DFT results

formula & space group & method & theoretical E$_{g}$ [eV] \\
\hline
PbFI & P4/nmm & DFT (PBE) & 2.29 \\